TaN in P-6m2, interstitial In by RPBE on r²SCAN geometries (remark: not checked against measurements; it pushes an atom of N off its site) → solution energy (against bulk In) 14.32 eV
C<sub>2</sub>H<sub>5</sub> on the Ru(0001) surface at a p-cymene precoverage of 0.6 molecules nm⁻², 1.59 nm² cell, cymene: p-cymene by optB88-vdW//rev-vdW-DF2 (remark: the same calculation in rev-vdW-DF2 missed its lab check on clean surfaces) → formation energy (against CH4(g) and H2(g)) 0.89 eV
rock salt AlN with Ti on 8.33% of the cation sites and C on 8.33% of the anion sites, stress-free, one quasi-random Al44Ti4C4N44 cell by DFT (PBEsol) (remark: the same calculation in r2SCAN+rVV10 missed its lab check) → energy relative to the wurtzite phase 156.0 meV per formula unit
2H-WSe2 (P63/mmc) with Sb on 2.08% of the Se sites (6.7×10²⁰ cm⁻³), bulk layered crystal, periodic array of neutral dopants, at the undoped r2SCAN+rVV10 lattice, no spin-orbit coupling by HSE06 on r²SCAN+rVV10 geometries (remark: this method missed its lab check) → optical effective mass along c (undoped host with as many holes in rigid bands) 1.18 m_e, optical effective mass perpendicular to c (undoped host with as many holes in rigid bands) 0.664 m_e
monoclinic O<sub>2</sub>Zr, C<sub>i</sub>, net spin 1 μB at charge -3 and 0 μB at charge -4, in a metastable form at charge -4 by DFT (r2SCAN) (remark: one charge is never the lowest (negative U); the same atoms are lower as another defect; this method missed its lab check) → transition level above valence band (-3/-4) 3.53 eV, transition level below conduction band (-3/-4) 0.62 eV
monoclinic HfO2 in P21/c, Ti on Hf's site next to interstitial N, net spin 1 μB at charge 0 and 0 μB at charge -1 by HISS (remark: one charge is never the lowest (negative U); the host also self-traps holes; such barriers missed their lab check, and real ones can be far lower) → classical capture barrier from the configuration-coordinate curves (hole capture at charge -1) 0.47 eV, Marcus capture barrier (hole capture at charge -1) 0.35 eV
P-4m2 Si<sub>3</sub>Ge with 7.5×10²⁰ Mg atoms/cm³ occupying 6.25% of the Ge positions, ordered alloy, periodic array of neutral dopants, at the undoped r2SCAN lattice, no spin-orbit coupling by LAK on r²SCAN geometries (remark: not checked against measurements) → theoretical band gap of the undoped host 0.929 eV
single palladium adatom at an A-type step, with its square microfacet, on Ir(111) by transition-state theory on r²SCAN+rVV10 (remark: this method missed its lab check on barriers) → rate per path of hopping on the terrace (25 °C) 6e+08 s⁻¹, rate per path of hopping on the terrace (100 °C) 3e+09 s⁻¹, rate per path of hopping on the terrace (250 °C) 1.9e+10 s⁻¹, rate per path of hopping on the terrace (400 °C) 5.4e+10 s⁻¹
β-Si3N4(10-10) with 4.5 NH2 and 4.5 NH per nm², band of the rock of NH2 bonded to Si (the higher in wavenumber of 2 such; one mode per cell) at the reacting site after the step N-H* + Hf(NMe2)4 → N-Hf(NMe2)3* + HNMe2, 1.3 nm² cell by rev-vdW-DF2 (remark: not checked against measurements; the product may have lower forms) → infrared intensity (per cell, field normal to the surface) 0.3 km/mol
H<sub>3</sub>PO<sub>4</sub>-mediated Si–O bond hydrolysis in Si(OH)<sub>3</sub>–OSi(OH)<sub>2</sub>F (SiO<sub>2</sub> cluster model) in water, 3 further explicit waters, etchant at 1 mol/L, associative path by ωB97M-V/SMD//B3LYP-D4 (remark: this method missed its lab check) → Gibbs energy of the reactant complex relative to the separated reactants (25 °C) 5.7 kJ/mol, Gibbs energy of the first transition state relative to the separated reactants (Si-O forms, 25 °C) 59.5 kJ/mol, Gibbs energy of the intermediate relative to the separated reactants (adduct, 25 °C) 58.2 kJ/mol, Gibbs energy of the second transition state relative to the separated reactants (Si-O breaks and 2 H transfers, 25 °C) 66.9 kJ/mol, Gibbs energy of the product complex relative to the separated reactants (25 °C) 24.1 kJ/mol
amorphous Ga-Zn-O with Ga:Zn = 1:5, O atom (neighbours Ga at 1.77 Å (which has 3 O), Zn at 1.96 Å (4 O), Zn at 2.02 Å (4 O); 1.86 Å from the defect) at an O vacancy (charge +2; the missing O was bonded to 1 Ga and 2 Zn; nearest metals Zn at 2.0 Å, Ga at 2.0 Å, Zn at 2.5 Å, Zn at 3.2 Å and Ga at 3.2 Å) by LAK with a full core hole on r²SCAN geometries (remark: such values missed their lab check; a learned potential made the glass) → shift of the onset of the O K-edge absorption (relative to the same atom without the defect) -1.24 eV, shift of the centroid of the O K-edge absorption (relative to the same atom without the defect) 0.22 eV
hexagonal La<sub>2</sub>O<sub>3</sub> in P-3m1, H<sub>i</sub>-Zr<sub>La</sub>, charge +2, C1 symmetry, atom: the defect's H, with 1 O, 1 Zr and 2 La as neighbours by DFT (r2SCAN) (remark: the structure may be metastable in r2SCAN; further local modes may be missing) → single-atom (Einstein) wavenumber (stiffest axis, with all other atoms held) 3074 cm-1, single-atom (Einstein) wavenumber (middle axis, with all other atoms held) 1082 cm-1, single-atom (Einstein) wavenumber (softest axis, with all other atoms held) 891 cm-1
Ti-site B in amorphous Ti<sub>38</sub>B<sub>25</sub>N<sub>37</sub>, mean over sites by PBEsol on r²SCAN geometries (remark: not checked against measurements; a learned potential made the glass) → substitution energy (against bulk B and bulk Ti) 3.23 eV
adsorbed MoO<sub>2</sub>Cl<sub>2</sub> on bare Au(111), coverage 0.86 per nm², intact by r²SCAN+rVV10 (remark: the real surface's reconstruction is left out) → shortest bond from adsorbate O to surface Au 2.63 Å, largest change in Mo-O bond length on adsorption 0.018 Å, largest change in Mo-Cl bond length on adsorption 0.007 Å
a-In–Ga–Zn–O with cation ratio In:Ga:Zn = 2:1:3, O atom (bonded to 2 In, 1 Ga and 1 Zn at 1.89 to 2.31 Å), defect-free, quenched sample 4 by LAK on r²SCAN geometries (remark: such values missed their lab check; a learned potential made the glass) → quadrupole coupling C_Q of ¹⁷O 2.08 MHz
α-quartz SiO2(0001) with 9.7 geminal silanols per nm², after 6.3 exchanges per nm² of OH for Cl, one impact of a neutral 50 eV Ar atom, incident along the normal, on a line that passes 1.52 Å from Cl 0.7 Å above the top and 1.33 Å from O 2.2 Å below the top, slab at 0 K by r²SCAN molecular dynamics (remark: the total energy wasn't well conserved; one trajectory, not a mean) → kinetic energy of the atoms that stay (at the run's end, after 447 fs) 9.77 eV, gain in potential energy (at the run's end, after 447 fs) 12.19 eV, energy carried off by the damping that stands for the surrounding solid (at the run's end, after 447 fs) 29.09 eV